Computed values

Within r2SCAN, Ni3SbI3 [Pm] is found to have an E_form of -0.08 eV/atom. GdPdAl [P-62m] was studied in PBEsol, where its E_form equals -0.86 eV/atom. Ni2LaGe2 [I4/mmm] was studied in HSE06, where its E_form equals -0.73 eV/atom. Au2ScYSi2 [P3m1] was studied in HSE06 (remark: doubtful: it includes the strain energy of another functional's geometry), where its E_form equals -0.85 eV/atom. Within LDA, TiIr7 [Fm-3m] is found to have an E_form of -0.37 eV/atom. GeSiC [I-4m2] was studied in LAK (remark: doubtful: it includes the strain energy of another functional's geometry), where its E_form equals 0.39 eV/atom. Fe3Ge [Pm-3n] was studied in r2SCAN, where its E_form equals -0.08 eV/atom. Within vdW-DF2, WZrGe [P4/nmm] (remark: doubtful: it includes the strain energy of another functional's geometry) is found to have an E_form of -0.16 eV/atom. Within r2SCAN, AuScBa2S6 [Fm-3m] is found to have an E_form of -1.31 eV/atom. Within LDA, C2H4P4 [Cc] (remark: doubtful: it includes the strain energy of another functional's geometry) is found to have an E_form of 0.15 eV/atom. CuAuY2 [Fm-3m] was studied in rev-vdW-DF2, where its E_form equals -0.59 eV/atom. Within PBEsol, Sn3Ni8 [C2/m] is found to have an E_form of -0.18 eV/atom. Sn3S4Te2 [P3m1] was studied in rev-vdW-DF2, where its E_form equals -0.31 eV/atom. NiAg3La2 [Pmm2] was studied in AM05 (remark: doubtful: it includes the strain energy of another functional's geometry), where its E_form equals -0.21 eV/atom. Within r²SCAN+D3(BJ), MoNb2HfS8 [Imm2] is found to have an E_form of -1.25 eV/atom. Within SevenNet-l3i5 (machine-learned potential), MgInSnAs [P4mm] is found to have an E_form of -0.09 eV/atom. Within MACE-MPA-0 (machine-learned potential), FeHfGe [P6_3/mmc] is found to have an E_form of -0.40 eV/atom. PtPdV [Fddd] was studied in LDA (remark: doubtful: it includes the strain energy of another functional's geometry), where its E_form equals -0.46 eV/atom. In3Co2Mn [P4/mmm] was studied in rVV10 (remark: doubtful: it includes the strain energy of another functional's geometry), where its E_form equals 0.22 eV/atom. Sn8PdCuLa4 [Cm] was studied in PBEsol, where its E_form equals -0.73 eV/atom. SrPbSnO4 [Cmcm] was studied in vdW-DF2 (remark: doubtful: it includes the strain energy of another functional's geometry), where its E_form equals -2.03 eV/atom. ScBa3O [Pm-3m] was studied in HSE06, where its E_form equals -0.73 eV/atom. Within PBEsol, Pd4Pt3Fe4Mn [Pmmm] (remark: not the ground state; doubtful: it relaxed to a cell whose proportions differ from the given one's by over 8%) is found to have an E_form of -0.12 eV/atom. Within MACE-MPA-0 (machine-learned potential), ZrLaNO2 [Pmma] is found to have an E_form of -2.71 eV/atom.